Relaxed structures from a DFT study of Ge on Al's site next to Mg on Al's site in Al2O3 (R-3c)

They can include metastable forms and reference structures, such as a clean host or a free molecule. Learned potentials proposed many of the starting structures, and made any amorphous part.

A periodic cell (Al74GeMgO114, charge +1, net moment 1 μB), relaxed in DD-r2SCAN (32.2% exact exchange):
190
Lattice="4.7188 10.8976 -4.2966 7.0782 -9.5354 -4.2966 -11.797 -1.3622 -4.2966" pbc="T T T"
O -0.729 -1.479 -11.837
O 1.637 0.108 -11.816
O -0.911 1.357 -11.817
Al -0.002 -0.017 -11.018
Al -0.012 -2.738 -10.517
Al -2.373 1.372 -10.514
Al 2.353 1.368 -10.496
O -1.632 -5.333 -9.659
O -3.804 -4.09 -9.672
O 0.916 -4.082 -9.659
O 3.087 -2.85 -9.67
O -1.644 -2.837 -9.672
O -4.009 -1.258 -9.669
O 0.698 -1.263 -9.699
O 5.424 -1.252 -9.656
O -1.483 -0.013 -9.694
O 5.443 1.243 -9.689
O -3.998 1.25 -9.663
O -1.637 2.834 -9.668
O 3.076 2.836 -9.659
O -3.807 4.083 -9.661
O 0.909 4.105 -9.689
O -1.638 5.341 -9.67
O 3.229 0 -9.617
O 0.712 1.242 -9.648
Al 2.342 -1.421 -8.879
Al -4.709 -5.454 -8.833
Al 0.002 -5.446 -8.822
Al -2.393 -1.384 -8.839
Al 7.077 -1.362 -8.836
Al -4.722 2.723 -8.828
Al 4.726 2.714 -8.827
Al -0.003 2.763 -8.824
Al -2.356 6.806 -8.826
Al -2.356 -4.09 -8.355
Al 2.364 -4.102 -8.355
Al -4.72 0.011 -8.355
Al -0.139 0.021 -8.441
Al 9.429 -0.004 -8.364
Al -2.374 4.09 -8.352
Al 2.352 4.1 -8.353
Al -4.72 -8.173 -8.346
Al 4.726 0.002 -8.343
Al -4.717 8.169 -8.348
O 1.523 -0.122 -7.635
O -0.919 -9.541 -7.507
O -3.085 -8.288 -7.512
O -5.441 -6.699 -7.523
O -0.723 -6.697 -7.513
O -3.269 -5.447 -7.527
O 1.446 -5.442 -7.509
O -5.435 -4.196 -7.517
O -0.718 -4.188 -7.516
O 3.995 -4.194 -7.514
O -3.083 -2.615 -7.521
O 1.645 -2.583 -7.514
O 6.357 -2.618 -7.523
O -5.639 -1.356 -7.512
O -0.921 -1.356 -7.536
O 3.777 -1.351 -7.483
O 8.526 -1.369 -7.524
O -3.087 -0.111 -7.521
O 6.365 -0.121 -7.52
O -5.451 1.473 -7.513
O -0.744 1.474 -7.518
O 4.104 1.486 -7.54
O 8.713 1.471 -7.525
O -3.284 2.725 -7.515
O 6.194 2.741 -7.511
O 1.366 2.814 -7.549
O -5.445 3.977 -7.513
O -0.761 3.999 -7.511
O 3.986 3.974 -7.502
O 8.722 3.978 -7.519
O -7.804 5.557 -7.519
O -3.089 5.566 -7.519
O 1.634 5.578 -7.521
O -5.635 6.808 -7.523
O -0.916 6.818 -7.515
O -3.087 8.07 -7.506
Al -7.071 -6.813 -6.676
Al -2.362 -6.807 -6.677
Al 2.357 -6.814 -6.676
Al -4.716 -2.725 -6.678
Al -0.003 -2.712 -6.691
Al 4.744 -2.741 -6.682
Al 9.434 -2.725 -6.683
Al -7.072 1.383 -6.661
Al -2.371 1.37 -6.678
Mg 2.383 1.427 -6.727
Al 7.079 1.36 -6.687
Al -4.722 5.445 -6.687
Al 4.717 5.445 -6.678
Al -0.002 5.453 -6.686
Al -2.347 9.538 -6.681
Al 2.363 -9.537 -6.211
Al 4.716 -5.453 -6.203
Al -4.72 -5.441 -6.211
Al 0.001 -5.444 -6.199
Al -7.071 -1.377 -6.183
Al -2.369 -1.356 -6.212
Al 7.084 -1.367 -6.216
Al -9.425 2.736 -6.182
Al -4.719 2.727 -6.203
Al 0.001 2.741 -6.218
Al 4.735 2.717 -6.213
Al -2.354 6.807 -6.21
Al 2.355 6.817 -6.214
Al 7.081 6.803 -6.196
Al 2.444 -1.436 -6.125
O 3.083 -8.064 -5.374
O 0.912 -6.809 -5.365
O 5.633 -6.815 -5.367
O 3.084 -5.564 -5.364
O 7.807 -5.568 -5.374
O -1.633 -5.55 -5.368
O -8.714 -3.977 -5.365
O -3.992 -3.969 -5.374
O 0.733 -3.955 -5.371
O 5.453 -3.987 -5.369
O -6.162 -2.729 -5.363
O -1.428 -2.706 -5.373
O -8.712 -1.472 -5.369
O -3.999 -1.47 -5.376
O 5.448 -1.489 -5.372
O 0.757 -1.416 -5.432
O -6.363 0.11 -5.372
O -1.647 0.109 -5.373
O -8.525 1.361 -5.364
O -3.809 1.364 -5.369
O 5.635 1.356 -5.359
O -6.354 2.616 -5.361
O -1.636 2.613 -5.367
O -3.996 4.196 -5.366
O 0.726 4.203 -5.361
O 5.44 4.199 -5.365
O -1.447 5.451 -5.364
O 3.276 5.465 -5.367
O 0.721 6.704 -5.372
O 5.444 6.704 -5.372
O 3.085 8.287 -5.384
O 0.913 9.532 -5.376
O 3.302 -2.768 -5.343
O 3.1 0.072 -5.313
O 0.886 1.37 -5.31
O 3.111 2.646 -5.286
Al 4.714 -8.176 -4.536
Al -2.358 -4.079 -4.538
Al 2.361 -4.11 -4.513
Al -9.438 -0.002 -4.525
Al -4.721 0.001 -4.535
Al -0.037 -0.003 -4.536
Al 4.763 -0.027 -4.526
Al -2.356 4.084 -4.535
Al 2.364 4.135 -4.526
Al 4.716 8.173 -4.544
Al 2.365 -6.813 -4.055
Al -4.715 -2.724 -4.058
Al 0.002 -2.741 -4.053
Al -2.367 1.369 -4.055
Ge 2.361 1.367 -4.091
Al -0.005 5.446 -4.063
Al 4.724 5.451 -4.055
Al 4.732 -2.745 -4.042
Al -7.08 1.363 -4.043
O 1.636 -5.335 -3.22
O -0.91 -4.087 -3.225
O 3.806 -4.094 -3.209
O -3.075 -2.825 -3.232
O 1.642 -2.822 -3.231
O -5.439 -1.254 -3.228
O 4.01 -1.259 -3.208
O -0.7 -1.249 -3.235
O -3.271 0 -3.225
O 1.47 0.008 -3.228
O -0.728 1.242 -3.207
O -5.441 1.252 -3.224
O 3.979 1.26 -3.22
O -3.085 2.838 -3.218
O 1.633 2.814 -3.218
O -0.913 4.082 -3.22
O 3.8 4.1 -3.197
O 1.633 5.327 -3.215
Al -2.358 -1.361 -2.392
Al 2.377 -1.378 -2.367
Al -0.021 2.721 -2.369
Al -0.012 0.004 -1.893
O 0.918 -1.357 -1.084
O -1.641 -0.113 -1.078
O 0.725 1.467 -1.073

A periodic cell (Al74GeMgO114), relaxed in DD-r2SCAN (32.2% exact exchange):
190
Lattice="4.7188 10.8976 -4.2966 7.0782 -9.5354 -4.2966 -11.797 -1.3622 -4.2966" pbc="T T T"
O -0.725 -1.474 -11.824
O 1.637 0.11 -11.816
O -0.911 1.36 -11.813
Al 0.001 -0.006 -10.975
Al -0.004 -2.731 -10.509
Al -2.356 1.363 -10.498
Al 2.359 1.362 -10.492
O -1.634 -5.335 -9.662
O -3.804 -4.091 -9.672
O 0.912 -4.093 -9.672
O -1.64 -2.838 -9.669
O 3.079 -2.836 -9.665
O -3.996 -1.255 -9.665
O 0.712 -1.266 -9.692
O 5.444 -1.253 -9.665
O -1.448 -0.002 -9.665
O 3.274 0 -9.662
O 5.458 1.25 -9.692
O -3.992 1.251 -9.66
O 0.722 1.25 -9.662
O -1.637 2.837 -9.665
O 3.08 2.836 -9.662
O -3.808 4.085 -9.665
O 0.906 4.102 -9.692
O -1.642 5.343 -9.672
Al -4.718 -5.45 -8.834
Al 0.002 -5.447 -8.824
Al -2.362 -1.365 -8.832
Al 2.341 -1.369 -8.828
Al 7.081 -1.363 -8.832
Al -4.722 2.722 -8.832
Al 0.003 2.743 -8.828
Al 4.733 2.712 -8.828
Al -2.36 6.808 -8.824
Al -2.36 -4.086 -8.354
Al 2.362 -4.097 -8.353
Al -4.715 0.005 -8.356
Al -0.006 -0.012 -8.354
Al 4.731 0.001 -8.354
Al 9.437 -0.001 -8.354
Al -2.37 4.089 -8.353
Al 2.351 4.097 -8.354
Al -4.72 -8.174 -8.345
Al -4.719 8.173 -8.345
O -0.915 -9.535 -7.519
O -3.083 -8.284 -7.519
O -5.444 -6.698 -7.525
O -0.727 -6.703 -7.516
O 1.444 -5.458 -7.518
O -3.274 -5.447 -7.528
O -5.442 -4.195 -7.52
O -0.726 -4.201 -7.516
O 4 -4.201 -7.517
O 1.637 -2.658 -7.51
O -3.091 -2.617 -7.522
O 6.356 -2.617 -7.517
O -5.641 -1.355 -7.513
O -0.929 -1.375 -7.52
O 3.809 -1.357 -7.507
O 8.53 -1.368 -7.522
O 1.59 -0.225 -7.549
O -3.085 -0.11 -7.517
O 6.373 -0.117 -7.52
O -5.448 1.472 -7.516
O -0.721 1.466 -7.507
O 4.118 1.49 -7.549
O 8.719 1.472 -7.516
O -3.279 2.722 -7.517
O 6.201 2.747 -7.51
O 1.369 2.822 -7.549
O -5.441 3.976 -7.517
O -0.762 3.997 -7.51
O 3.989 3.977 -7.507
O 8.723 3.979 -7.518
O -7.803 5.557 -7.52
O -3.09 5.564 -7.518
O 1.632 5.578 -7.52
O -5.635 6.808 -7.525
O -0.917 6.815 -7.516
O -3.083 8.067 -7.516
Mg 2.359 1.362 -6.806
Al -7.076 -6.81 -6.679
Al -2.366 -6.809 -6.678
Al 2.358 -6.814 -6.679
Al -4.72 -2.726 -6.681
Al 0.001 -2.73 -6.685
Al 4.715 -2.723 -6.682
Al 9.438 -2.724 -6.681
Al -7.074 1.381 -6.667
Al -2.357 1.364 -6.682
Al 7.081 1.365 -6.685
Al 4.719 5.445 -6.682
Al -4.722 5.451 -6.679
Al -0.005 5.45 -6.685
Al -2.356 9.539 -6.678
Al 2.366 -9.536 -6.212
Al -0.001 -5.453 -6.202
Al -4.723 -5.443 -6.212
Al 4.715 -5.447 -6.207
Al -7.075 -1.376 -6.188
Al -2.365 -1.367 -6.213
Al 2.345 -1.357 -6.219
Al 7.084 -1.364 -6.213
Al -9.428 2.735 -6.188
Al -4.716 2.726 -6.207
Al 0.011 2.733 -6.219
Al 4.721 2.71 -6.219
Al -2.363 6.814 -6.202
Al 2.357 6.817 -6.213
Al 7.077 6.807 -6.207
O 3.088 -8.061 -5.375
O 0.915 -6.813 -5.368
O 5.632 -6.811 -5.367
O -1.638 -5.556 -5.369
O 3.082 -5.557 -5.369
O 7.804 -5.565 -5.377
O -8.716 -3.977 -5.367
O -3.998 -3.973 -5.373
O 0.719 -3.981 -5.364
O 5.441 -3.979 -5.37
O -6.163 -2.729 -5.365
O -1.449 -2.724 -5.369
O 3.273 -2.721 -5.367
O -8.714 -1.471 -5.37
O -4.001 -1.472 -5.376
O 0.716 -1.476 -5.361
O 5.453 -1.482 -5.368
O -6.362 0.11 -5.377
O -1.651 0.105 -5.368
O -8.527 1.362 -5.37
O -3.808 1.363 -5.37
O 5.638 1.358 -5.361
O -6.355 2.614 -5.367
O -1.634 2.612 -5.367
O -3.995 4.195 -5.369
O 0.723 4.204 -5.361
O 5.438 4.195 -5.367
O -1.448 5.453 -5.364
O 3.275 5.463 -5.368
O 0.724 6.702 -5.369
O 5.443 6.702 -5.37
O 3.084 8.286 -5.376
O 0.917 9.534 -5.373
O 3.1 0.079 -5.305
O 0.877 1.362 -5.305
O 3.1 2.645 -5.305
Al 4.716 -8.172 -4.527
Al -2.361 -4.084 -4.535
Al 2.359 -4.083 -4.536
Al -9.438 0 -4.523
Al -4.721 -0.001 -4.537
Al -0.039 -0.018 -4.532
Al 4.753 -0.025 -4.532
Al -2.357 4.085 -4.536
Al 2.363 4.129 -4.532
Al 4.718 8.174 -4.537
Al 2.367 -6.804 -4.056
Al -4.719 -2.725 -4.058
Al 0.002 -2.731 -4.059
Al 4.717 -2.732 -4.057
Al -2.366 1.367 -4.057
Ge 2.359 1.362 -4.12
Al -0.007 5.45 -4.059
Al 4.725 5.451 -4.057
Al -7.079 1.363 -4.049
O 1.637 -5.333 -3.221
O -0.913 -4.085 -3.22
O 3.804 -4.088 -3.22
O -3.081 -2.826 -3.225
O 1.639 -2.829 -3.22
O -5.441 -1.253 -3.231
O 4.009 -1.255 -3.203
O -0.713 -1.249 -3.216
O -3.272 -0.001 -3.223
O 1.465 0.009 -3.224
O -0.733 1.242 -3.203
O -5.439 1.252 -3.229
O 3.977 1.265 -3.224
O -3.083 2.835 -3.22
O 1.634 2.812 -3.224
O -0.911 4.081 -3.22
O 3.801 4.1 -3.203
O 1.634 5.328 -3.216
Al -2.361 -1.361 -2.384
Al 2.373 -1.376 -2.371
Al -0.02 2.719 -2.371
Al -0.015 0.003 -1.891
O 0.916 -1.357 -1.08
O -1.641 -0.11 -1.069
O 0.723 1.47 -1.073

A periodic cell (Al74GeMgO114, charge -2), relaxed in DD-r2SCAN (32.2% exact exchange):
190
Lattice="4.7188 10.8976 -4.2966 7.0782 -9.5354 -4.2966 -11.797 -1.3622 -4.2966" pbc="T T T"
O -0.742 -1.491 -11.814
O 1.524 0.06 -11.831
O -0.922 1.371 -11.806
Al -0.042 -0.017 -10.974
Al -0.009 -2.725 -10.505
Al 2.326 1.319 -10.5
Al -2.372 1.369 -10.499
O -1.656 -5.298 -9.708
O -3.822 -4.074 -9.671
O 0.926 -4.066 -9.689
O -1.661 -2.806 -9.702
O 3.086 -2.837 -9.666
O 0.706 -1.26 -9.654
O 5.44 -1.265 -9.669
O -4 -1.247 -9.675
O -1.457 0.007 -9.665
O 0.705 1.243 -9.657
O 5.447 1.239 -9.699
O -3.999 1.253 -9.666
O -1.645 2.835 -9.661
O 3.081 2.827 -9.698
O -3.808 4.086 -9.676
O 0.86 4.075 -9.672
O -1.649 5.34 -9.665
O 3.256 -0.028 -9.62
Al 4.729 2.716 -8.861
Al -4.721 -5.436 -8.827
Al -0.012 -5.403 -8.817
Al -2.367 -1.358 -8.828
Al 2.349 -1.379 -8.817
Al 7.076 -1.359 -8.832
Al -4.725 2.725 -8.831
Al -0.012 2.72 -8.827
Al -2.368 6.813 -8.827
Al -4.714 -8.165 -8.354
Al -2.354 -4.075 -8.359
Al 2.364 -4.1 -8.362
Al 4.707 -0.003 -8.361
Al 9.433 -0.005 -8.358
Al -2.365 4.085 -8.357
Al 2.351 4.103 -8.357
Al -4.73 0.008 -8.348
Al -0.002 0 -8.349
Al -4.732 8.178 -8.347
Ge -0.053 -8.091 -8.054
O -0.949 -6.47 -7.59
O 1.487 -5.47 -7.583
O -0.722 -4.067 -7.604
O -5.627 -1.389 -7.562
O -5.426 3.996 -7.556
O -1.113 -9.798 -7.487
O -3.101 -8.284 -7.512
O -5.459 -6.697 -7.522
O -3.334 -5.408 -7.515
O -5.468 -4.185 -7.515
O 4.008 -4.188 -7.524
O -3.09 -2.604 -7.526
O 1.654 -2.606 -7.52
O 6.352 -2.611 -7.522
O 3.811 -1.362 -7.507
O 8.514 -1.365 -7.528
O -0.92 -1.34 -7.514
O -3.087 -0.105 -7.523
O 1.633 -0.105 -7.514
O 6.351 -0.109 -7.527
O -5.44 1.488 -7.535
O -0.724 1.479 -7.52
O 3.996 1.473 -7.529
O 8.725 1.46 -7.499
O -3.267 2.727 -7.528
O 1.445 2.728 -7.526
O 6.169 2.707 -7.505
O -0.73 3.978 -7.515
O 4.001 3.974 -7.533
O 8.716 3.979 -7.502
O -3.081 5.55 -7.519
O -7.802 5.556 -7.533
O 1.616 5.553 -7.485
O -5.637 6.808 -7.525
O -0.916 6.812 -7.517
O -3.089 8.025 -7.511
Al -7.087 -6.811 -6.683
Al -2.423 -6.764 -6.657
Al 2.399 -6.777 -6.68
Al -4.721 -2.717 -6.685
Al 0.009 -2.72 -6.684
Al 4.719 -2.721 -6.682
Al 9.435 -2.72 -6.687
Al -2.36 1.367 -6.677
Al 2.361 1.366 -6.685
Al 7.08 1.357 -6.678
Al -4.723 5.449 -6.687
Al -0.009 5.449 -6.676
Al 4.723 5.446 -6.694
Al -2.359 9.504 -6.679
Al -7.069 1.359 -6.599
Al 2.433 -9.519 -6.214
Al -4.744 -5.433 -6.206
Mg -0.022 -5.422 -6.153
Al 4.741 -5.444 -6.209
Al -7.076 -1.363 -6.222
Al -2.354 -1.358 -6.204
Al 2.361 -1.359 -6.203
Al 7.074 -1.358 -6.21
Al -9.432 2.732 -6.21
Al -4.722 2.735 -6.212
Al 0.003 2.728 -6.206
Al 4.724 2.724 -6.222
Al -2.365 6.799 -6.209
Al 2.354 6.792 -6.21
Al 7.075 6.813 -6.213
O -6.271 0.053 -5.494
O -6.361 2.711 -5.461
O 0.993 -6.906 -5.372
O 5.65 -6.805 -5.363
O 3.103 -5.55 -5.375
O 7.802 -5.547 -5.37
O -8.716 -3.986 -5.366
O -4.02 -3.966 -5.364
O 5.445 -3.97 -5.372
O -6.175 -2.728 -5.373
O -1.451 -2.716 -5.364
O 3.284 -2.717 -5.366
O -8.728 -1.494 -5.386
O -3.99 -1.477 -5.377
O 5.439 -1.468 -5.38
O 0.728 -1.429 -5.378
O -1.62 0.117 -5.383
O 3.086 0.115 -5.377
O -8.59 1.328 -5.431
O -3.775 1.369 -5.394
O 0.921 1.372 -5.375
O 5.63 1.362 -5.377
O -1.62 2.619 -5.37
O 3.085 2.616 -5.385
O -3.97 4.203 -5.393
O 0.723 4.199 -5.372
O 5.441 4.197 -5.384
O -1.442 5.448 -5.37
O 3.273 5.442 -5.376
O 0.718 6.704 -5.364
O 5.439 6.696 -5.382
O 3.085 8.266 -5.376
O 0.927 9.525 -5.367
O 3.159 -8.082 -5.311
O -1.77 -5.564 -5.312
O 0.768 -3.864 -5.34
Al -4.726 0.018 -4.55
Al 4.754 -8.179 -4.516
Al -2.376 -4.079 -4.53
Al 2.361 -4.083 -4.539
Al -9.45 -0.018 -4.541
Al 0.006 0.012 -4.535
Al 4.721 0.006 -4.536
Al -2.349 4.081 -4.531
Al 2.363 4.082 -4.532
Al 4.72 8.163 -4.536
Al 2.367 -6.843 -4.073
Al -4.724 -2.712 -4.064
Al 0.024 -2.725 -4.069
Al 4.711 -2.718 -4.062
Al 2.371 1.369 -4.056
Al 4.717 5.436 -4.058
Al 0.006 5.455 -4.059
Al -2.365 1.346 -4.044
O 1.64 -5.346 -3.236
O -0.913 -4.089 -3.223
O 3.806 -4.086 -3.225
O -3.086 -2.853 -3.218
O 1.652 -2.828 -3.203
O -0.688 -1.264 -3.218
O 3.992 -1.253 -3.228
O -5.444 -1.247 -3.231
O -3.156 -0.087 -3.242
O 1.455 0.008 -3.222
O -5.041 1.24 -3.195
O -0.713 1.251 -3.222
O 4 1.25 -3.236
O 1.622 2.84 -3.246
O -3.017 2.861 -3.214
O -0.89 4.101 -3.217
O 3.797 4.079 -3.235
O 1.634 5.346 -3.233
Al -2.318 -1.399 -2.389
Al 2.362 -1.361 -2.379
Al 0.009 2.725 -2.386
Al 0.008 -0.005 -1.912
O 0.909 -1.376 -1.082
O -1.61 -0.126 -1.054
O 0.713 1.471 -1.078

A periodic cell (Al74GeMgO114), relaxed in r2SCAN:
190
Lattice="4.7594 10.9914 -4.332 7.1392 -9.6175 -4.332 -11.8986 -1.3739 -4.332" pbc="T T T"
O -0.731 -1.487 -11.922
O 1.651 0.111 -11.914
O -0.919 1.372 -11.91
Al 0.001 -0.007 -11.067
Al -0.004 -2.755 -10.593
Al -2.376 1.375 -10.582
Al 2.379 1.374 -10.576
O -3.837 -4.126 -9.752
O 0.92 -4.129 -9.751
O 0.718 -1.277 -9.772
O 5.505 1.261 -9.772
O 0.914 4.138 -9.772
O -1.656 5.389 -9.751
O -1.648 -5.381 -9.741
O -1.654 -2.862 -9.749
O 3.105 -2.86 -9.744
O -4.03 -1.265 -9.745
O 5.491 -1.263 -9.745
O -1.46 -0.002 -9.745
O 3.303 0 -9.742
O -4.026 1.262 -9.74
O 0.728 1.261 -9.742
O -1.65 2.862 -9.744
O 3.107 2.86 -9.742
O -3.84 4.121 -9.745
Al -4.759 -5.496 -8.908
Al 0.002 -5.494 -8.898
Al -2.382 -1.377 -8.907
Al 2.361 -1.38 -8.903
Al 7.142 -1.374 -8.907
Al -4.763 2.746 -8.907
Al 4.773 2.734 -8.903
Al 0.004 2.767 -8.903
Al -2.38 6.866 -8.898
Al -4.76 -8.244 -8.411
Al -2.381 -4.122 -8.421
Al 2.382 -4.133 -8.419
Al -4.755 0.005 -8.423
Al -0.006 -0.012 -8.42
Al 4.772 0.001 -8.42
Al 9.518 -0.001 -8.421
Al -2.391 4.125 -8.419
Al 2.372 4.132 -8.42
Al -4.759 8.243 -8.411
O -0.923 -9.618 -7.582
O -3.109 -8.356 -7.582
O -5.491 -6.756 -7.587
O -0.733 -6.761 -7.578
O -3.302 -5.494 -7.59
O 1.456 -5.505 -7.58
O -5.489 -4.232 -7.582
O -0.732 -4.238 -7.578
O 4.034 -4.237 -7.579
O 1.651 -2.682 -7.572
O -3.117 -2.64 -7.583
O 6.411 -2.639 -7.579
O -5.689 -1.368 -7.575
O -0.937 -1.387 -7.582
O 3.841 -1.369 -7.569
O 8.603 -1.38 -7.583
O 1.604 -0.228 -7.612
O -3.112 -0.111 -7.579
O 6.428 -0.118 -7.582
O -5.495 1.485 -7.578
O -0.727 1.479 -7.569
O 4.153 1.503 -7.612
O 8.794 1.485 -7.578
O -3.307 2.746 -7.579
O 1.38 2.845 -7.612
O 6.255 2.771 -7.572
O -5.488 4.01 -7.578
O -0.769 4.032 -7.572
O 4.023 4.011 -7.569
O 8.798 4.014 -7.58
O -7.87 5.606 -7.582
O -3.117 5.613 -7.58
O 1.646 5.626 -7.582
O -5.683 6.866 -7.587
O -0.925 6.874 -7.578
O -3.109 8.136 -7.578
Mg 2.379 1.374 -6.864
Al -7.136 -6.869 -6.736
Al -2.386 -6.868 -6.735
Al 2.378 -6.873 -6.736
Al 0 -2.754 -6.742
Al -4.76 -2.75 -6.738
Al 4.756 -2.747 -6.739
Al 9.52 -2.747 -6.738
Al -7.134 1.395 -6.723
Al -2.377 1.375 -6.739
Al 7.143 1.377 -6.742
Al -4.762 5.498 -6.736
Al -0.006 5.498 -6.742
Al 4.759 5.492 -6.739
Al -2.376 9.622 -6.735
Al 2.387 -9.618 -6.261
Al -4.764 -5.49 -6.261
Al -0.001 -5.501 -6.25
Al 4.755 -5.493 -6.255
Al -2.385 -1.379 -6.262
Al 2.364 -1.37 -6.269
Al 7.146 -1.376 -6.262
Al -4.756 2.75 -6.255
Al 4.763 2.733 -6.269
Al 0.01 2.759 -6.269
Al -2.384 6.873 -6.25
Al 2.377 6.876 -6.262
Al 7.138 6.865 -6.255
Al -7.135 -1.389 -6.236
Al -9.509 2.759 -6.236
O 3.115 -8.131 -5.419
O 0.923 -6.872 -5.412
O 5.68 -6.869 -5.411
O -1.652 -5.604 -5.413
O 3.108 -5.605 -5.413
O 7.871 -5.612 -5.421
O -8.791 -4.011 -5.411
O -4.032 -4.007 -5.417
O 0.725 -4.015 -5.408
O 5.488 -4.013 -5.414
O -6.216 -2.752 -5.409
O -1.461 -2.748 -5.413
O 3.301 -2.745 -5.411
O -8.789 -1.483 -5.415
O -4.035 -1.485 -5.42
O 0.721 -1.489 -5.406
O 5.5 -1.495 -5.412
O -6.417 0.111 -5.421
O -1.665 0.105 -5.412
O 3.131 0.078 -5.354
O -8.6 1.374 -5.415
O -3.84 1.375 -5.414
O 0.881 1.371 -5.354
O 5.688 1.37 -5.406
O -6.41 2.636 -5.411
O -1.649 2.634 -5.411
O 3.126 2.673 -5.354
O -4.029 4.232 -5.413
O 0.729 4.241 -5.406
O 5.485 4.232 -5.411
O -1.461 5.5 -5.408
O 3.303 5.51 -5.412
O 0.73 6.76 -5.413
O 5.49 6.759 -5.414
O 3.111 8.358 -5.42
O 0.925 9.616 -5.417
Al 4.756 -8.243 -4.566
Al -2.382 -4.12 -4.575
Al 2.379 -4.119 -4.575
Al -9.519 0 -4.563
Al -4.761 -0.001 -4.576
Al -0.04 -0.019 -4.571
Al 4.795 -0.025 -4.571
Al -2.378 4.12 -4.575
Al 2.383 4.165 -4.571
Al 4.759 8.245 -4.576
Ge 2.379 1.374 -4.152
Al 2.387 -6.862 -4.087
Al 0.002 -2.755 -4.091
Al 4.758 -2.756 -4.088
Al -4.759 -2.748 -4.089
Al -7.14 1.374 -4.08
Al -2.386 1.379 -4.088
Al -0.008 5.497 -4.091
Al 4.766 5.498 -4.088
O -3.108 -2.851 -3.251
O -5.487 -1.264 -3.258
O 1.473 0.002 -3.25
O -5.486 1.263 -3.255
O 4.02 1.275 -3.25
O 1.644 2.844 -3.25
O 1.651 -5.379 -3.247
O -0.921 -4.12 -3.247
O 3.836 -4.123 -3.246
O 1.653 -2.855 -3.246
O -0.72 -1.26 -3.243
O 4.044 -1.267 -3.229
O -3.3 -0.001 -3.25
O -0.74 1.252 -3.229
O -3.11 2.86 -3.246
O -0.92 4.117 -3.246
O 3.833 4.136 -3.229
O 1.648 5.375 -3.243
Al -2.382 -1.374 -2.406
Al 2.395 -1.39 -2.391
Al -0.022 2.742 -2.391
Al -0.016 0.003 -1.904
O 0.924 -1.369 -1.089
O -1.656 -0.111 -1.077
O 0.73 1.483 -1.083
